Compound & Space group & System & Theory & Remark & Formation energy [eV per atom] \\
\hline
monoclinic ordered SnS0.2Se0.8 & C2/m & - & r²SCAN & - & -0.40 \\
Ti2NbRuN4 & P-6m2 & - & r²SCAN & - & -0.98 \\
tetragonal Bi2Li2O2SSe & P4mm & - & LDA & - & -1.35 \\
C18H12AuS12 & P-1 & - & optB88-vdW & doubtful: it includes the strain energy of another functional's geometry & 0.03 \\
orthorhombic LiMnN & Pmn2_1 & - & PBEsol & - & -0.58 \\
Pt4Ni3PdAu4Ga4 & I4mm & - & LDA & doubtful: it includes the strain energy of another functional's geometry & -0.31 \\
rhombohedral Cu4MgTi3 & R-3m & - & PBEsol & - & -0.06 \\
Ba3Sn2Ge2 & Immm & - & PBEsol & - & -0.60 \\
tetragonal Co2InY2 & P4/mbm & - & PET-OMat-S (machine-learned potential) & - & -0.30 \\
orthorhombic CrCuSe4Sn & Imma & - & MACE-MPA-0 (machine-learned potential) & - & -0.41 \\
LuCu4Al8 & I4/mmm & - & r²SCAN & - & -0.32 \\
rhombohedral BiBr6InK2 & R3 & - & PBEsol & - & -1.27 \\
CaBPO5 & P3121 & - & r²SCAN & - & -2.92 \\
In2NBi & P4/nmm & - & PBEsol & - & 0.28 \\
Sr2CrNbO6 & C2/m & spins ferromagnetic & RPA@r2SCAN & doubtful: it includes the strain energy of another functional's geometry & -3.02 \\
tetragonal CoIn6NiPd4 & I4/mmm & - & r²SCAN & - & -0.37 \\
La2SbSe & Imma & - & MACE-MPA-0 (machine-learned potential) & - & -1.64 \\
trigonal F6GeZn & P-31c & - & r²SCAN & - & -2.64 \\
tetragonal Al2Co2HfIr2Mn & P-4m2 & - & PBEsol & - & -0.64 \\
monoclinic Al3LaO9Y2 & Cm & - & MACE-MPA-0 (machine-learned potential) & - & -3.24 \\
triclinic Nb7Ta4 & P-1 & - & PBEsol & - & 0.00 \\
trigonal Al2C2TaTi3 & P-3m1 & - & vdW-DF2 & - & -0.68 \\
rhombohedral C3Mo2Ti2 & R-3m & - & PBEsol & - & -0.40 \\
tetragonal InNi2U2 & P4/mbm & - & PBEsol & - & 0.04 \\